WMoSTe3 (space group P3m1), neutral Te vacancy (site 2 of 3), 24-atom cell | DFT-HSE06 | calculated largest energy gap near the Fermi level: 0.613 eV | calculated ε(lowest unoccupied) − ε(highest occupied): 0.613 eV
SnSiO4 (space group Cmmm), under +0.8% of biaxial strain in the (001) plane ({001} on the underlying tetragonal axes) | DFT (LDA) | calculated largest energy gap near the Fermi level: 1.924 eV | calculated ε(lowest unoccupied) − ε(highest occupied): 1.924 eV